Calculated properties

Crystal & Space group & Theory & Energy of mixing from Pb3Sn2S3Se2 and Pb3Sn2S3Te2 in the R3m structure [meV/atom] \\
\hline
Pb$_{3}$Sn$_{2}$S$_{3}$TeSe & Cm & GGA-PBEsol & 5.448 \\